{"formula": "disilicon trioxide", "sg": "P6̄2c", "xc": "r2SCAN meta-GGA", "static εr": 5}
{"formula": "Rh₃Ir₅Sb₈Se₆S₂", "sg": "P1", "xc": "r2SCAN meta-GGA", "theoretical minimum vertical gap between the valence and conduction bands [eV]": 1.30}
{"formula": "Sc₂TiB₄N", "sg": "R3̄m", "xc": "DFT (PBEsol)", "crystallographic density Dx [g cm⁻³]": 4.23, "ΔE vs. competing phases [meV/atom]": 29, "N(EF) [per eV per atom]": 0.26}
{"formula": "LuZrBi2", "sg": "R-3m", "xc": "r2SCAN meta-GGA", "remark": "the magnetic order is undecided", "magnetic moment per atom [μB per atom]": 0.1}
{"formula": "Y₄Rh₃PtSbTe₃", "sg": "R3m", "case": "temperature: 600, bands: hse06, carriers: holes, doping: 19", "xc": "strained cells' stresses (r²SCAN+rVV10)", "P-wave modulus M as provided to AMSET [GPa]": 175}
{"formula": "RaNbO3", "sg": "P63/mmc", "xc": "r2SCAN meta-GGA", "heat of formation [eV atom⁻¹]": -2.4}
{"formula": "RuAsP", "sg": "Pmn2₁", "case": "gap: HSE06, wavelength: 365, period: 100, width: 30, height: 150", "xc": "an index that was given by hand", "remark": "with an index that was given by hand", "365 nm extinction ratio as a wire-grid polarizer [dB]": 59.6, "wire-grid transmittance T at λ = 365 nm [%]": 57, "n_film(365 nm)": 4.08, "film k at 365 nm": 2.58}
{"formula": "Cu3GaS4", "sg": "Pmn21", "xc": "r2SCAN meta-GGA", "volume per atom [A^3/atom]": 18}